Computed values

* gas-phase complex formed between MoO2Cl2 and N2H4 prior to the addition step that gives MoO(NH2NH)(OH)Cl2, singlet: ωB97X-D3(BJ) ΔS(298 K, 1 bar) relative to separated reactants -166.0 J/(mol K), Σq_Hirshfeld (atoms of reactant 1) -0.28 e
* CCCHCC* dissociation to CCCCC* + H* on the CoAl(110) surface exposing both Al and Co: r2SCAN+rVV10//rev-vdW-DF2 (remark: the same calculation in rev-vdW-DF2 missed its lab check; the slab's lower magnetic state isn't used) Ea from the adsorbed reactant 1.73 eV
* amorphous hydrogenated silicon carbonitride (a-SiCN:H) containing 39 at.% hydrogen (Si36N22C28H54 model), reaction Si-C + NH3 → Si-NH2 + H-C of one molecule with one Si-C bond, at one 1.85 Å bond picked as typical, with the attacked Si bonded to 1 N and 3 C, and the leaving C to 1 H and 3 Si at angles of 104°, 111° and 116° to the bond: r2SCAN+rVV10 (remark: the glass is a bond-switching model; other bonds change too) ZPE(products) − ZPE(free reactant molecule) − ZPE(empty glass) 0.15 eV
* L12 Pt3Zn (Pm-3m): r2SCAN+rVV10//rev-vdW-DF2 (remark: not checked against measurements) harmonic formation free energy at 200 °C -0.355 eV/atom, harmonic formation free energy at 300 °C -0.354 eV/atom, harmonic formation free energy at 400 °C -0.353 eV/atom